{"formula": "Ta2VC3", "sg": "Immm", "xc": "PET-OMAD-S (machine-learned potential)", "bulk modulus [GPa]": 295}
{"formula": "In₄Al₂N₃As₃", "sg": "Cm", "xc": "PBE", "mean atomic volume [Å³ per atom]": 20.1}